First-principles data

According to r2SCAN meta-GGA, ScInN2 in P3m1 has a formation enthalpy of -1.0 eV/atom.